formula; symmetry; case; functional; remark; result
Cu(acac)2 adsorbed on Al-terminated θ-CuAl2(001) precovered with 5.5 C2H5 per nm²; -; 1.83 nm² cell, acac: acetylacetonate; rev-vdW-DF2; "the surface itself rearranges; the layer rearranges into a higher form than its reference, and a lower one may exist; an adsorbed state may be short-lived; it may split as it lands"; max. Cu-O bond length (adsorbate) 2.20 Å
a Ga dangling bond (backed by three N) near the interface of SiO2 on the polar faces of Al0.25Ga0.75N; -; 0.6 Å into the Al0.25Ga0.75N from interface 1, the metal face, (0001), of Al0.25Ga0.75N against SiO2, total charge 0, reaction: among the atoms of Ga• + H2O, a step that breaks Ga-O and O-H and forms Al-O, Ga-H, Ga-O and Ga-O; RPBE; "one path at one site in one model; may include a change elsewhere in the stack; the reactants have a lower arrangement; not checked against measurements"; energy of the reaction-path starting point relative to the neutral dangling bond and H₂O at infinite separation -0.51 eV
H-passivated 4H-SiC(0001) with one H per top-layer Si atom; -; band of the Si-H stretch of SiH bonded to three C (5 modes per cell) at the reacting site before the step Si-H* + Hf(NMe2)4 → Si-Hf(NMe2)3* + HNMe2, in-plane cell area of 1.0 nm²; r²SCAN+rVV10; -; "mean length of the bonds involved in the stretch 1.490 Å; Cartesian interatomic force constant along the bond 15.8 eV/Å²"
magnesia (MgO); Fm3̄m; F–Sc defect pair (F_O–Sc_Mg), most favourable atomic arrangement for each defect charge; r2SCAN; "the pair may not be bound; not checked against measurements"; "trace of the relaxation volume tensor for q = +2, EF at the VBM 8.6 Å^3; relaxation volume ΔV_rel of the +2 charge state, Fermi energy at the conduction band edge 28.2 Å^3; sensitivity of the defect formation energy to biaxial tensile strain in the (001) plane, charge state +2, electron chemical potential at the VBM -124 meV/%; dE^f/dε under [110] uniaxial tension, charge state +2, EF = EV -59 meV/%"
S in place of one Ti atom 4.5 Å below the Ti(0001) surface; -; -; rev-vdW-DF2; "this method missed its lab check on pure metals; magnetic, but relaxed without spin"; incorporation energy of S in place of Ti (vs. gaseous H₂S less H₂ for S, crystalline Ti for the removed atom) -1.59 eV
α-cristobalite SiO2(101) with 4.9 single silanols per nm²; -; band of the torsion of OH bonded to Si (one mode per cell) at the reacting site before the step O-Ru(C5H5)(CO)2* + H2O → O-Ru(OH)(CO)2* + CpH (earlier: RuCpEt(CO)2 binds at O-H and loses Et as C2H6), 1.6 nm² cell; rev-vdW-DF2; "such values missed their lab check in r2SCAN+rVV10; less sure, as it couples to atoms that were held"; harmonic normal-mode frequency 568 cm-1
molybdenum mononitride (MoN); Pnma; Au dissolved, element-rich limits at μi = μi(pure element) or where a vacancy formation energy reaches zero, other compounds neglected; PBEsol on r²SCAN geometries; "the same calculation in r2SCAN missed its lab check; the perfect host can distort, which makes this less sure; this route is in doubt"; "activation energy for Mo-vacancy-mediated diffusion at equilibrium under Mo-rich conditions, referenced to the most stable site 3.53 eV; N-rich equilibrium activation enthalpy of diffusion via V_Mo, with its most stable site as the zero of energy 2.46 eV"
amorphous In-Ga-Zn oxide (In:Ga:Zn = 2:1:3); -; "O atom (bonded to 2 In, 1 Ga and 1 Zn; 2.45 Å from the defect) at an O vacancy holding one H (charge -1; as H on metal; the missing O was bonded to 2 In, 1 Ga and 1 Zn; nearest metals In at 1.8 Å, In at 2.2 Å, Ga at 2.4 Å, Zn at 2.8 Å and Zn at 3.4 Å)"; HSE06 on r²SCAN geometries; "such values missed their lab check; a learned potential made the glass; it may ionize in a larger cell; metals trap two of the electrons, and in HSE06 such forms are almost never as stable as charge +1; includes a lasting rearrangement of the glass; the sign means little, as η is near 1"; C_Q(¹⁷O) -1.69 MHz